DFT results

We ran r2SCAN+rVV10 on glassy Al$_{2}$O$_{3}$–SiO$_{2}$–ZrO$_{2}$ (53.8 mol% Al$_{2}$O$_{3}$, 38.5 mol% SiO$_{2}$, 7.7 mol% ZrO$_{2}$) (remark: a learned potential made the glass) and found that its clamped-ion relative permittivity is 2.69 and its zero-frequency dielectric constant is 6.83.